Calculations on the recoil ejection of AlF3 from the surface of fluorinated α-Al2O3(0001) with 15.3 bridging F per nm² (6.572 eV recoil along the outward surface normal applied to AlF3 as a unit, bridging ligands included, 3 Al-O and 3 F-Al surface bonds, Al 0.84 Å beneath the topmost atom, 1.37 nm² supercell, T = 0 K, single MD trajectory) with r²SCAN molecular dynamics (remark: may be off, as the trajectory didn't conserve energy well) yield a largest displacement of any substrate atom when the AlF3 fragment breaks free of the surface of 0.26 angstrom.